Computed values

A neutral calcium vacancy defect (Vac_Ca) in CaSiF6 (R-3, #148) (32-atom simulation cell) was studied in r²SCAN, where its mean outward displacement of first-shell atoms from the defect site equals 0.082 Å and its largest host-atom relaxation distance equals 0.116 Å.
Molybdenum-site tin (Sn_Mo) in cubic perovskite BaMoO3 (Pm-3m, #221) (1 out of 8) was studied in PET-MAD-S 1.6 (machine-learned potential), where its energy of substitution equals 1.75 eV.